DFT results

Task: estimate the r2SCAN result for NaCu2S2 (space group #164).
Answer: ρ 4.19 g/cc, decomposition energy (negative if stable) -12 meV atom⁻¹, cohesive energy (E_coh) 3.60 eV atom⁻¹ and total density of states (TDOS) at EF 0.64 per eV per atom

Task: estimate the r2SCAN, for one domain at 0 K result for MoO3 (space group #161).
Answer: absolute value of the piezoelectric charge constant d33 along the c axis 7.5 pC/N

Q: What does r2SCAN+rVV10 with independent particles and HSE06's gap give for Tc2O5F4 (space group #2)?
A: The high-frequency dielectric constant ε∞ in the independent-particle approximation is 4.90, the Abbe number Vd is 11.3, the spread of the absorption onset energy E_onset between polarisations is 0.11 eV, the maximum theoretical power conversion efficiency (PCE) of a solar absorber layer 500 nm thick is 1.3 % and the absorption coefficient at 589 nm is 0.00 per μm.

Task: estimate the r2SCAN+rVV10 result for Ag3SCl (space group #160).
Answer: ρ 5.72 g/cc, decomposition energy (negative if stable) 162 meV atom⁻¹, cohesive energy (E_coh) 2.95 eV atom⁻¹ and total density of states (TDOS) at EF 0.19 per eV per atom

Task: estimate the the Bethe-Salpeter equation (on r2SCAN's bands) result for SrI2 (space group Pnma).
Answer: lowest singlet exciton binding energy from the Bethe–Salpeter equation 0.518 eV and exciton singlet–triplet splitting 135.5 meV

Task: estimate the r2SCAN+rVV10, averaged at 300 K result for HfPtSn (space group #216).
Answer: mean hole effective mass mh* 0.639 m0

Q: What does GLLB-SC give for Hg3(SO4)S2 (space group R3m)?
A: The calculated GLLB-SC direct–fundamental gap difference is 0.04 eV.

Task: estimate the r2SCAN result for Cs2MgHfO4 (space group #82).
Answer: formation energy -2.70 eV atom⁻¹

Q: What does r2SCAN give for Mn2FeP2 (space group #115)?
A: The highest magnetic moment on any atom is 3.00 μ_B, the μ_0M_s is 0.72 T, the spin polarization ratio at the Fermi energy (absolute value) is 39 % and the min(E_non-FM) − EFM is -36 meV per magnetic atom.

Q: What does HSE06 (with PBE's spin-orbit coupling added) give for SnClF (space group Pnma) (gap: HSE06, wavelength: 532, thickness: 500)?
A: The calculated difference between the minimum direct and fundamental band gaps including spin–orbit coupling is 0.04 eV.

Q: What does vdW-DF-cx give for laitakarite (Bi4Se3) (space group R-3m)?
A: The ρ is 8.53 g/cc, the decomposition energy (negative if stable) is 0 meV atom⁻¹ and the total density of states (TDOS) at EF is 0.06 per eV per atom.

Task: estimate the r2SCAN+rVV10 result for OsPdAs4 (space group #43).
Answer: magnetic moment 0.00 μ_B/atom

Q: What does PBEsol, harmonic give for ThPd2Ge2 (space group #139) (element: Ge)?
A: The lowest Γ-point optical phonon frequency (PBEsol, negative if imaginary) is 63 cm^-1, the ω_max(Γ) (PBEsol, no NAC) is 260 cm^-1, the lowest phonon frequency at cell-doubling q-points (PBEsol, negative if imaginary) is 40 cm^-1, the most negative phonon frequency (PBEsol, 0 if no imaginary modes) is 0 cm^-1, the PBEsol highest phonon frequency ω_max is 266 cm^-1 and the average phonon frequency (PBEsol) is 133 cm^-1.

Q: What does r2SCAN+rVV10, from the optical spectrum give for Ca2ZnSiI (space group R3m)?
A: The conduction-electron plasma energy is 2.20 eV.

Q: What does vdW-DF3-opt2 give for CaF (space group #129)?
A: The ρ is 2.31 g/cc, the decomposition energy (negative if stable) is 53 meV atom⁻¹ and the total density of states (TDOS) at EF is 0.30 per eV per atom.

Task: estimate the at 0 K, the Pockels tensor result for BaSr3Ti4O12 (space group #123).
Answer: maximum clamped Pockels coefficient r^S 0.00 pm/V, max. n³r^S/ε (ε parallel to the field) 0.00 pm/V and n³r^S in the optimum orientation 0.0 pm/V

Task: estimate the r2SCAN result for monoclinic ZrO2 (space group P21/c).
Answer: r2SCAN-calculated ε_inf 4.88
When ZrO2 (phase not stated) is measured, the electronic permittivity is 4.8 (from refractive index squared).

Q: What does r2SCAN give for NaSn3As4 (space group #166)?
A: The ρ is 5.84 g/cc, the decomposition energy (negative if stable) is 65 meV atom⁻¹, the cohesive energy (E_coh) is 2.95 eV atom⁻¹ and the total density of states (TDOS) at EF is 0.35 per eV per atom.

Task: estimate the r2SCAN, from the Fermi surface result for ReGa3 (space group #62).
Answer: average plasma frequency 2.11 eV

Task: estimate the r2SCAN result for Ti3Tc2C4 (space group #166).
Answer: magnetic moment 0.00 μ_B/atom

Q: What does r2SCAN give for Li2Th(CN2)3 (space group #151) (window: 120 400) (remark: with a line 95% as strong at 341 cm⁻¹)?
A: The dominant Raman peak position (120–400 cm⁻¹ window) is 266 cm^-1.

Task: estimate the HSE06 result for MgCdTi2O6 (space group #146).
Answer: magnetic moment 0.00 μ_B/atom

Task: estimate the r2SCAN result for ZnAsS3 (space group #12).
Answer: m*_DOS,e 1.22 m0, electron effective mass in the lightest direction 0.42 m0, m*e along the heaviest axis 3.34 m0, energy separation to the next conduction band at the CBM 0.51 eV, hole density-of-states effective mass 1.64 m0 and minimum eigenvalue of the hole effective-mass tensor 0.57 m0

Task: estimate the r2SCAN+rVV10 result for Tl2I3Br (space group #107).
Answer: lowest zone-center optical phonon frequency 20 cm^-1 and frequency of the highest optical mode at the Γ point (LO–TO splitting included) 169 cm^-1